First-principles data

formula & space group & method & cell volume per atom [Å³ per atom] \\
\hline
Sr-Ir-In compound SrIrIn & P4/nmm & DFT (r2SCAN) & 26.5 \\